Crystal & System & Theory & Remark & Δφ (electrostatic potential in vacuum, above minus below) [mV] \\
\hline
bilayer of GaSe-type Ga2SeTe (Te-Ga-Ga-Se from the bottom) on ZrSe2 midway between AbC AbbA and AbC BccB stacking & atomic planes listed from the bottom, A/B/C for anions, layers strained to share one in-plane unit cell & HSE06-D3(BJ) on r2SCAN+rVV10 geometries & not checked against measurements & -249.7 \\
a bilayer of GaSe-type Ga2SSe (Se-Ga-Ga-S from the bottom) on GaSe midway between AbbA BccB and AbbA CaaC stacking & sites lettered from the bottom, anions in capitals, strained to a common lattice & rev-vdW-DF2 & not checked against measurements & -265.5 \\